DFT results

bare Rh(111), loss peak (mostly the Rh-H stretch of RhH bonded to 9 Rh and Si) in the infrared difference spectrum (after less before, reacting groups only, field normal to the surface, 20 cm-1 line width) of the step SiH2Cl* → SiH2* + Cl* (earlier: SiH2Cl2 dissociates at its bond to Cl), 1.0 nm² cell
functional: r2SCAN+rVV10
remark: such values missed their lab check in r2SCAN+rVV10; the product may have lower forms
band position (harmonic approximation): 1952 cm^-1

hexagonal gallium mononitride, arsenic incorporated on the nitrogen sublattice neighboring beryllium incorporated on the gallium sublattice, charge +1, Cs symmetry, local vibrational mode: the 2nd highest of 7
functional: HSE06 at r2SCAN's lattice
remark: the structure may be metastable in r2SCAN; the structure changed as it relaxed; may lie within the host's longitudinal optical band
harmonic wavenumber ν̃: 774 cm^-1

Q³ α-cristobalite SiO₂(101) surface (4.9 SiOH nm⁻²), band of the Si-O stretch of OH bonded to Si (one mode per cell) at the reacting site after the step O-H* + Hf(NEt2)4 → O-Hf(NEt2)3* + HNEt2, 1.6 nm² surface cell
functional: r2SCAN+rVV10
remark: such values missed their lab check in r2SCAN+rVV10; the product may have lower forms
band position (harmonic approximation): 978 cm^-1
harmonic wavenumber ν̃ of the deuterated analogue (D instead of H): 973 cm^-1

H-terminated Si(001)-(2×1), band of the Si-H stretch of SiH bonded to three Si (one mode per cell) at the reacting site before the step H* + H* → H2(g) (at neighbouring atoms of two dimers in one row (Si-H and Sn-H)), 2.4 nm² surface cell
functional: rev-vdW-DF2
band position (harmonic approximation): 2080 cm^-1

amorphous InGaZnO4 with 6.9 OH per nm², gain peak (mostly the Si-H stretch of SiH2 bonded to two O; the higher in wavenumber of 2 such) in the infrared difference spectrum (after less before, reacting groups only, field normal to the surface, 20 cm-1 line width) of the step O-H* + O-SiH3* → (O)2SiH2* + H2 (earlier: SiH3(NiPr2) binds at O-H and loses NiPr2 as HNiPr2), 1.2 nm² cell
functional: r2SCAN+rVV10
remark: such values missed their lab check in r2SCAN+rVV10; one small patch, and a learned potential made the glass; the product may have lower forms
band position (harmonic approximation): 2212 cm^-1

Ru(0001) (clean), band of the antisymmetric deformation of CH3 bonded to N (the lower in wavenumber of 2 such; 2 modes per cell) at the reacting site before the step SiMe3* → SiMe2* + Me* (earlier: SiMe3(NMe2) dissociates at its bond to NMe2), 1.0 nm² surface cell
functional: r2SCAN+rVV10
remark: such values missed their lab check in r2SCAN+rVV10
ω_harm (intensity-weighted mean): 1371 cm^-1
harmonic wavenumber ν̃ of the deuterated analogue (D instead of H): 982 cm^-1

β-Si₃N₄(0001) covered with NH₂ (6.0 nm⁻²) and NH (6.0 nm⁻²), band of the C-H stretch of CH bonded to two C and Ru (the higher in wavenumber of 2 such; 2 modes per cell) at the reacting site after the step Ru(chd)(CO)3 → Ru(chd)(CO)2* + CO (chd = 1,3-cyclohexadiene), 1.5 nm² surface cell
functional: DFT (PBEsol)
remark: such values missed their lab check in r2SCAN+rVV10; the product may have lower forms
ω_harm (intensity-weighted mean): 3100 cm^-1

(0001)-oriented α-Al₂O₃ with a hydroxylated surface (15.3 bridging OH sites/nm²), band of the antisymmetric C-H stretch of CH3 bonded to Al (4 modes per cell) at the reacting site after the step O-SiMe3* + AlMe3 → O-AlMe2* + SiMe4 (earlier: SiMe3(NMe2) binds at O-H and loses NMe2 as HNMe2), 1.4 nm² surface cell
functional: rev-vdW-DF2
remark: such values missed their lab check in r2SCAN+rVV10; the product may have lower forms
ω_harm (intensity-weighted mean): 2973 cm^-1